Computed values

AlB2-type VB2 by PBEsol + Boltzmann transport with electron-phonon scattering (remark: the same calculation in r2SCAN missed its lab check on Hall coefficients for a constant mean free path) => 295 K ordinary Hall coeff. (low field, B along a, − for electrons, + for holes) -0.273 ×10⁻¹⁰ m³/C, low-field ordinary Hall coefficient RH at 295 K for B ∥ c -0.524 ×10⁻¹⁰ m³/C, ordinary RH at 295 K (low-field limit, directional average, negative if electron-like) -0.356 ×10⁻¹⁰ m³/C, phonon-limited Hall mobility at 295 K from direction-averaged transport coefficients 4.9 cm² V⁻¹ s⁻¹
gaseous SiEt2⁺, doublet, cation of: diethylsilicon by ωB97X-D3(BJ) => ZPE 3.561 eV
gas-phase reaction BiMe2(NCO) → BiMe2 + NCO by a collision-limit estimate on ωB97M(2)//PBE0-D3(BJ) (remark: not checked against measurements) => upper limit of log10 k∞ (k∞ in s⁻¹) at 200 °C -17.0, upper limit of log10 k∞ (k∞ in s⁻¹) at 300 °C -10.9, upper limit of log10 k∞ (k∞ in s⁻¹) at 400 °C -6.6
GaN, O_N–Va_Ga center, in its lowest form at each charge by DD-r2SCAN (remark: not checked against measurements) => trap level Et − Ev (1-/2-) 2.18 eV, pressure coefficient of the (-1/-2) transition level relative to the valence band maximum 3 meV/GPa, pressure derivative of the (-1/-2) level depth below the conduction-band minimum 35 meV/GPa
a-InGaZnO4 obtained at a quenching rate of 3 K ps⁻¹, O atom (bonded to 2 In and 2 Zn; 3.80 Å from the defect) at an O vacancy holding two H (charge +2; as one H on metal and a hydroxyl; the missing O was bonded to 2 In, 1 Ga and 1 Zn; nearest metals Ga at 1.9 Å, Zn at 2.1 Å, In at 2.3 Å, In at 2.5 Å and Zn at 3.3 Å) by HSE06 on r2SCAN geometries (remark: such values missed their lab check; a learned potential made the glass) => ¹⁷O C_Q -3.23 MHz
gaseous RhMe3⁺, doublet, cation of: trimethylrhodium by ωB97X-D3(BJ) => ZPE 2.951 eV
alpha-Si3N4 [P31c], B on N's site, on the 2a site with 3 Si neighbours at a mean 1.73 Å by HSE06 hybrid DFT => PL FWHM (300 K, hole capture, initial charge -1) 0.77 eV
hydroxylated (101) face of α-cristobalite SiO2 with 4.9 OH nm⁻² present as single silanols, band of the twist of SiH2 bonded to two O (one mode per cell) at the reacting site after the step O-SiH2I* + H2O → O-SiH2(OH)* + HI (earlier: SiH2I2 binds at O-H and loses I as HI), 1.6 nm² cell by DFT (PBEsol) (remark: not checked against measurements; the product may have lower forms) => absolute IR intensity A per cell (E-field perpendicular to the surface) 3.4 km/mol
amorphous indium gallium zinc oxide with an atomic ratio of In:Ga:Zn = 3:1:1, In atom (bonded to 5 O at 2.08 to 2.23 Å), defect-free, quenched sample 4 by LAK on r2SCAN geometries (remark: such values missed their lab check, which had only other elements; a learned potential made the glass) => nuclear quadrupole interaction constant C_Q(¹¹⁵In) 218 MHz
process FeCl(g) + e⁻ → Fe(g) + Cl⁺(g) + 2e⁻ by B2GP-PLYP-D3(BJ)//ωB97X-D3(BJ) (remark: not checked against measurements; a ground state's spin is unsure) => thermodynamic threshold (T = 0 K) 16.28 eV
As on S's site in free-standing monolayer 2H-WS2 by dielectric-dependent range-separated hybrid r2SCAN (remark: depends on the cell's size; such values missed their lab check) => trap level Et − Ev (1+/0) 0.10 eV, trap depth Ec − Et (1+/0) 2.83 eV, ε(+1/0) vs. vacuum -6.33 eV
O3 on the Ge(100)-(2×1):Cl surface, one Cl on every dimer atom, coverage 0.78 per nm², intact by rev-vdW-DF2//r2SCAN+rVV10 (remark: not checked against measurements; distant slab atoms move, so it may depend on the cell's size; at best metastable, as a reacted form is lower in r2SCAN+rVV10; a bond of the surface opens) => ΔE_ads (negative means binding) -1.52 eV